First-principles data

| Compound | Space group | Functional | Result |
|---|---|---|---|
| LaMgSnBi | Pmmm | r2SCAN+rVV10 | La 5d PDOS per atom integrated over occupied states 2.5; centroid of the occupied La 5d PDOS (E_F = 0) -2.44 eV; La 4f PDOS per atom integrated over occupied states 0.2; centroid of the occupied La 4f PDOS (E_F = 0) -1.17 eV; Sn 5s PDOS per atom integrated over occupied states 1.6; centroid of the occupied Sn 5s PDOS (E_F = 0) -7.17 eV |
| Ni4La2GeAs3 | P-4m2, tetragonal | r²SCAN | La 5d PDOS per atom integrated over occupied states 2.3; La 4f PDOS per atom integrated over occupied states 0.2; centroid of the occupied La 4f PDOS (E_F = 0) -1.93 eV; Ni 3d PDOS per atom integrated over occupied states 8.9; centroid of the occupied Ni 3d PDOS (E_F = 0) -1.99 eV; Ge 4s PDOS per atom integrated over occupied states 1.5 |
| Bi2SnCa4 | C2/m, monoclinic | r2SCAN+rVV10 | Sn 5s PDOS per atom integrated over occupied states 1.7; centroid of the occupied Sn 5s PDOS (E_F = 0) -7.20 eV; Sn 5p PDOS per atom integrated over occupied states 4.0; centroid of the occupied Sn 5p PDOS (E_F = 0) -1.64 eV; Bi 6s PDOS per atom integrated over occupied states 1.8; centroid of the occupied Bi 6s PDOS (E_F = 0) -10.91 eV |
| Bi2BaRb2O7 | I4/mmm, tetragonal | r²SCAN | Bi 6p PDOS per atom integrated over occupied states 1.1; centroid of the occupied Bi 6p PDOS (E_F = 0) -3.67 eV; O 2p PDOS per atom integrated over occupied states 5.1; centroid of the occupied O 2p PDOS (E_F = 0) -1.42 eV |
| Co2MnTi3P6O24 | P1, triclinic | r2SCAN+U | P 3p PDOS per atom integrated over occupied states 1.0; band center ε_3p − E_VBM of occupied P states -7.13 eV; O 2p PDOS per atom integrated over occupied states 5.0; band center ε_2p − E_VBM of occupied O states -4.92 eV |
| AlSbSeCl4 | I-4, tetragonal | r2SCAN+rVV10 | Cl 3p PDOS per atom integrated over occupied states 5.5; band center ε_3p − E_VBM of occupied Cl states -2.12 eV |
| orthorhombic-I ZrO2 | Pbca | r²SCAN | Zr 4d PDOS per atom integrated over occupied states 1.7; band center ε_4d − E_VBM of occupied Zr states -3.35 eV; O 2p PDOS per atom integrated over occupied states 4.9; band center ε_2p − E_VBM of occupied O states -2.35 eV |
| Ag2NaAsCl6 | R3, rhombohedral | r2SCAN+rVV10 | Ag 4d PDOS per atom integrated over occupied states 9.9; band center ε_4d − E_VBM of occupied Ag states -1.61 eV; As 4s PDOS per atom integrated over occupied states 2.0; band center ε_4s − E_VBM of occupied As states -9.48 eV; As 4p PDOS per atom integrated over occupied states 2.2; Cl 3p PDOS per atom integrated over occupied states 5.5 |
| AuAgScCa | F-43m, cubic | r²SCAN | Sc 3d PDOS per atom integrated over occupied states 1.9; centroid of the occupied Sc 3d PDOS (E_F = 0) -1.70 eV; Ag 4d PDOS per atom integrated over occupied states 9.8; centroid of the occupied Ag 4d PDOS (E_F = 0) -5.23 eV; Au 5d PDOS per atom integrated over occupied states 9.7; centroid of the occupied Au 5d PDOS (E_F = 0) -4.87 eV |
| W3TiTl2O12 | C2, monoclinic | r²SCAN | W 5d PDOS per atom integrated over occupied states 3.1; band center ε_5d − E_VBM of occupied W states -4.09 eV; O 2p PDOS per atom integrated over occupied states 4.8; band center ε_2p − E_VBM of occupied O states -2.33 eV |
| Fe2TaTi | P4/mmm, tetragonal | r²SCAN | Ti 3d PDOS per atom integrated over occupied states 2.9; centroid of the occupied Ti 3d PDOS (E_F = 0) -2.13 eV; Ta 5d PDOS per atom integrated over occupied states 4.1; centroid of the occupied Ta 5d PDOS (E_F = 0) -2.83 eV; Fe 3d PDOS per atom integrated over occupied states 6.9; centroid of the occupied Fe 3d PDOS (E_F = 0) -2.03 eV |
| orthorhombic La2CoO4 | Cmce | r2SCAN+U | O 2p PDOS per atom integrated over occupied states 4.9; band center ε_2p − E_VBM of occupied O states -3.08 eV |